formula  space group  case  method  result
VIn$_2$O$_5$(001) surface  Cmcm, No. 63  10.3 Å film  HSE06  largest atomic spin magnetic moment 0.796 μB
RhMo$_3$  Pm$\bar{3}$n, No. 223  -  HSE12s  DOS within ~0.4 eV of E$_F$ 0.903 states/eV per atom
SnIn$_5$Au$_3$  P3m1, No. 156  neutral gold antisite on the indium site ($\mathrm{Au_{In}}$) (site 1 of 5), 36-atom cell, from the pure elements  r2SCAN  formation energy 0.43 eV
Ni$_4$Ir  -  (100)-oriented slab, about 8 Å thick ({310} on the underlying cubic axes), with Cu for the outermost Ni  vdW-DF-cx  vacuum work function 4.60 eV